{"formula": "borophosphosilicate glass with three B and two P to 14 Si (modelled as Si28B6P4O75)", "case": "one He atom, at one cell's bottleneck, in a ring of 5 Si, 1 B, 1 P and 7 O atoms, centred 2.16 Å from the nearest atom of the undisturbed glass, closest contact He to O 2.31 Å", "xc": "r2SCAN on r2SCAN+rVV10 geometries", "remark": "not checked against measurements; the glass is a bond-switching model", "permeation energy barrier ΔE_perm (top of the easiest pathway through the glass, with the free gas as zero) [eV]": 0.22, "diffusion barrier (highest point on the lowest-barrier path through the glass, relative to the lowest-energy site) [eV]": 0.22}
{"formula": "gas-phase dissociative electron attachment e⁻ + CuCl(NCMe) → Cu(NCMe)⁻ (as loosely held pieces) + Cl", "case": "NCMe: acetonitrile", "xc": "B2GP-PLYP-D3(BJ)//ωB97X-D3(BJ)", "remark": "not checked against measurements", "Eth (thermochemical, 0 K) [eV]": 4.01}
{"formula": "rhombohedral MoS2", "case": "Y(Mo)", "xc": "DFT-HSE06", "distance between Y and its nearest neighbor S in the -1 charge state [Å]": 2.59, "off-center displacement of Y (charge state -1) [Å]": 0.01, "distance between Y and its nearest neighbor S in the -3 charge state [Å]": 2.59, "off-center displacement of Y (charge state -3) [Å]": 0.02}
{"formula": "aqueous conversion of [Sn(H2O)5]²⁺ (roughly square pyramidal, singlet) to [Sn(H2O)4]²⁺ (seesaw, singlet)", "case": "water gained or lost referenced to the liquid", "xc": "ωB97M-V/SMD//B3LYP-D4 with no outer waters", "remark": "not checked against measurements", "ΔG° at 25 °C [kJ/mol]": 3.4}
{"formula": "wurtzite GaN", "sg": "P63mc", "case": "Pd on Ga's site, in its lowest form at each charge", "xc": "DFT-HSE06", "remark": "not checked against measurements", "transition level ε(0/-1) measured from the VBM [eV]": 2.07, "d(ET − EV)/dp, 0/-1 level [meV/GPa]": 8, "pressure coefficient of the energy separation from the (0/-1) level up to the CBM [meV/GPa]": 30}
{"formula": "bare RuAl (110) substrate", "case": "surface Al atom (bonded to 6 Ru and 3 Al, and to F of the adsorbate; level with the adsorbate-free surface's top heavy atom) beside reacted SiF4 (split into F3Si (on Ru) and F (on Al and Ru)), surface coverage 1.00 nm⁻²", "xc": "r2SCAN+rVV10", "remark": "other products may be lower", "Al-Ru bond length (min) [Å]": 2.50, "longest Al–Ru bond length [Å]": 2.76, "min. Al-Al bond distance [Å]": 2.85, "longest Al–Al bond length [Å]": 3.00, "Al(surface)-F(adsorbate) bond distance [Å]": 1.77}
{"formula": "amorphous SiO2 with 4.1 OH per 100 Å² of surface", "case": "tricarbonyl(trimethylenemethane)ruthenium adsorbed on a full inhibitor layer of (tert-butyl)(dimethylamino)dimethylsilane (bound by SiMe2(tBu)(NMe2) + H* → SiC6H15* + C2H7N; 2.1 per nm²), less one molecule per cell,, supercell area of 1.45 nm²", "xc": "transition-state theory on HSE06-D3(BJ)//r2SCAN+rVV10", "remark": "not checked against measurements; one patch of a glass that a learned potential made; the slab has a lower form; with estimated vibrations", "Arrhenius desorption activation energy of the intact molecule at 250 °C [eV]": 0.57, "decadic logarithm of the molecular desorption rate constant in s⁻¹ at 150 °C": 10.7, "decadic logarithm of the molecular desorption rate constant in s⁻¹ at 250 °C": 12.0, "decadic logarithm of the molecular desorption rate constant in s⁻¹ at 350 °C": 12.9}
{"formula": "3R-InSe", "case": "Si(i)", "xc": "r2SCAN+rVV10 with HSE06 band edges", "remark": "a lower state may be missing", "maximum stable charge state, q_max [e]": 2, "lowest stable charge state [e]": 0.00}